{"compound": "monoclinic hafnia", "space_group": "No. 14", "system": "missing O atom (v_O), charge 0, on the O site with 4 Hf at 2.14 to 2.25 Å, atom: Hf with 6 O at 2.04 to 2.23 Å, 2.1 Å from the defect", "method": "r2SCAN", "remark": "the vacancy's electrons may be shared out unevenly", "Hf Bader charge q (ground state) [e]": 2.03, "Bader charge difference Δq of Hf (defective minus pristine crystal) [e]": -0.62}